Calculated properties

* bare Ge(111), with adatoms and rest atoms (2×2), etch step CH2F2(g) → CH2F (on 1 Ge) + F (on 1 Ge) (CH2F2 breaking its C-F bond), lateral cell size: 1.66 nm²: transition-state theory on RPBE//r2SCAN+rVV10 (remark: not checked against measurements) log10 of the rate of passage through the TS in s⁻¹ per free site from the gas-phase reactant at 1 Torr and 25 °C -22.7, log10 of the rate of passage through the TS in s⁻¹ per free site from the gas-phase reactant at 1 Torr and 250 °C -12.2, log10 of the rate of passage through the TS in s⁻¹ per free site from the gas-phase reactant at 1 Torr and 600 °C -6.4
* amorphous Si3N4 with 4.3 NH2 and 4.3 NH per nm², reaction NH2* + H2O2 → OOH* + NH3 (surface group's replacement), 1.16 nm² cell: transition-state theory on HSE06-D3(BJ)//r2SCAN+rVV10 (remark: not checked against measurements; its edge-sharing tetrahedra may be unusually reactive; one patch of a glass that a learned potential made) lg(r/s⁻¹) per vacant site for reaction from the gas phase at 200 °C and 1 Torr -3.5, lg(r/s⁻¹) per vacant site for reaction from the gas phase at 300 °C and 1 Torr -2.8, lg(r/s⁻¹) per vacant site for reaction from the gas phase at 400 °C and 1 Torr -2.4, decadic logarithm of the unimolecular rate constant (s⁻¹) for reaction of the adsorbed complex at 100 °C -5.1, decadic logarithm of the unimolecular rate constant (s⁻¹) for reaction of the adsorbed complex at 200 °C -1.5, decadic logarithm of the unimolecular rate constant (s⁻¹) for reaction of the adsorbed complex at 300 °C 0.8
* α-cristobalite SiO2(101) with 4.9 single silanols per nm², reaction O-InEt2* + NH3 → O-InEt(NH2)* + C2H6 (co-reactant's ligand exchange; following O-H* + InEt3 → O-InEt2* + C2H6; the grafted In is bonded to one O and one OH of the surface), 1.63 nm² cell: transition-state theory on RPBE//r2SCAN+rVV10 (remark: r2SCAN+rVV10 missed its lab check on barriers; a lower path may exist) lg(r/s⁻¹) per vacant site for reaction from the gas phase at 100 °C and 1 Torr -7.4, lg(r/s⁻¹) per vacant site for reaction from the gas phase at 200 °C and 1 Torr -5.3, lg(r/s⁻¹) per vacant site for reaction from the gas phase at 300 °C and 1 Torr -3.9, lg(r/s⁻¹) per vacant site for reaction from the gas phase at 400 °C and 1 Torr -2.8, decadic logarithm of the unimolecular rate constant (s⁻¹) for reaction of the adsorbed complex at 100 °C -4.3, decadic logarithm of the unimolecular rate constant (s⁻¹) for reaction of the adsorbed complex at 200 °C -0.6
* H-Si(110) surface with each top Si atom singly terminated, etch step (*Si)(*SiH)2Si(OCH3) + HCl(g) → (*Si)(*SiH)SiCl(OCH3) + *SiH2 (HCl breaking the Si-Si chain bond), lateral cell size: 1.25 nm²: transition-state theory on HSE06-D3(BJ)//r2SCAN+rVV10 (remark: r2SCAN+rVV10 missed its lab check on barriers) log10 of the rate of passage through the TS in s⁻¹ per free site from the gas-phase reactant at 1 Torr and 25 °C -21.5, log10 of the rate of passage through the TS in s⁻¹ per free site from the gas-phase reactant at 1 Torr and 250 °C -11.0, log10 of the rate of passage through the TS in s⁻¹ per free site from the gas-phase reactant at 1 Torr and 600 °C -5.3, decadic logarithm of the barrier-crossing rate constant in s⁻¹ from the adsorbed state at 25 °C -15.4, decadic logarithm of the barrier-crossing rate constant in s⁻¹ from the adsorbed state at 250 °C -3.4
* clean β2(2×4)-reconstructed InAs(001), reaction H2S(g) → SH* + H* (dissociative adsorption) at the two atoms of one dimer (bare As and bare As), top dimer, 2.96 nm² surface cell: transition-state theory on HSE06-D3(BJ)//r2SCAN+rVV10 (remark: r2SCAN+rVV10 missed its lab check on barriers; the saddle may be that of another motion) log rate (base 10, s⁻¹ per free site) with the gas at 1 Torr as the initial state, at 400 °C -2.5, log rate (base 10, s⁻¹ per free site) with the gas at 1 Torr as the initial state, at 550 °C -1.6, log rate (base 10, s⁻¹ per free site) with the gas at 1 Torr as the initial state, at 700 °C -0.9, lg(k/s⁻¹), intermediate → TS, at 400 °C 0.8, lg(k/s⁻¹), intermediate → TS, at 550 °C 2.9, lg(k/s⁻¹), intermediate → TS, at 700 °C 4.3
* bare (110) surface of rutile TiO₂, ligand transfer O* + MoF6 → O-MoF5* + F*, which hands F to a top Ti atom (originally bonded to 5 O), in-plane supercell area: 1.15 nm2: transition-state theory on r2SCAN+rVV10 (remark: not checked against measurements; a barrierless path may exist; sensitive to the slab's thickness) lg(r/s⁻¹) per free surface site at 250 °C, starting from the gas at a pressure of 1 Torr 4.1, lg(r/s⁻¹) per free surface site at 350 °C, starting from the gas at a pressure of 1 Torr 3.6
* hydroxylated α-Al2O3(0001), with 15.3 bridging OH per nm², reaction O-H* + ZnMe2 → O-ZnMe* + CH4 (first ligand exchange), 1.37 nm² cell: transition-state theory on RPBE//r2SCAN+rVV10 (remark: r2SCAN+rVV10 missed its lab check on barriers) lg(r/s⁻¹) per vacant site for reaction from the gas phase at 100 °C and 1 Torr -13.9, lg(r/s⁻¹) per vacant site for reaction from the gas phase at 200 °C and 1 Torr -10.7, lg(r/s⁻¹) per vacant site for reaction from the gas phase at 300 °C and 1 Torr -8.5, lg(r/s⁻¹) per vacant site for reaction from the gas phase at 400 °C and 1 Torr -7.0
* clean InP (001) 2×4 mixed-dimer structure, reaction SbH3(g) → SbH2* + H* (dissociative adsorption; SbH2 goes to the In atom and H to the P atom) at the two atoms of one dimer (bare In and bare P), computational cell spanning 2.77 nm^2: transition-state theory on RPBE//r2SCAN+rVV10 (remark: r2SCAN+rVV10 missed its lab check on barriers) lg(r/s⁻¹) per vacant site for reaction from the gas phase at 400 °C and 1 Torr -1.5, lg(r/s⁻¹) per vacant site for reaction from the gas phase at 550 °C and 1 Torr -0.7, lg(r/s⁻¹) per vacant site for reaction from the gas phase at 700 °C and 1 Torr -0.1
* CoCl₂ (101̄4), ligand transfer Cl* + CF3COOH → CF3COO* + HCl, which hands CF3COO to a top Co atom (originally bonded to 5 Cl), in-plane supercell area: 1.49 nm2: transition-state theory on r2SCAN+rVV10 (remark: this method missed its lab check on barriers; a lower path may exist; the products lie above the transition state) lg(r/s⁻¹) per free surface site at 150 °C, starting from the gas at a pressure of 1 Torr 0.5, lg(r/s⁻¹) per free surface site at 250 °C, starting from the gas at a pressure of 1 Torr 0.3, lg(r/s⁻¹) per free surface site at 350 °C, starting from the gas at a pressure of 1 Torr 0.3, common logarithm of the elementary-step rate constant in s⁻¹ at 150 °C, referenced to the adsorbed state 3.5, common logarithm of the elementary-step rate constant in s⁻¹ at 250 °C, referenced to the adsorbed state 5.2, common logarithm of the elementary-step rate constant in s⁻¹ at 350 °C, referenced to the adsorbed state 6.4
* dimerized diamond(100)-(2×1) surface with a full monolayer of H, one per dimer atom, etch step H2O2(g) → H2O (near the surface, with no covalent bond to it) + O (on a further C and a further H), with the surface's C-H parted (the first reaction of H2O2 near the C-C back bond of (*C)2(*CH)CH), in-plane supercell area: 1.01 nm2: transition-state theory on r2SCAN+rVV10 (remark: this method missed its lab check on barriers; another bond may react more easily; its electronic state is in doubt) lg(r/s⁻¹) per free surface site at 25 °C, starting from the gas at a pressure of 1 Torr -17.2, lg(r/s⁻¹) per free surface site at 250 °C, starting from the gas at a pressure of 1 Torr -8.5, lg(r/s⁻¹) per free surface site at 600 °C, starting from the gas at a pressure of 1 Torr -3.7, common logarithm of the elementary-step rate constant in s⁻¹ at 25 °C, referenced to the adsorbed state -10.9, common logarithm of the elementary-step rate constant in s⁻¹ at 250 °C, referenced to the adsorbed state -1.1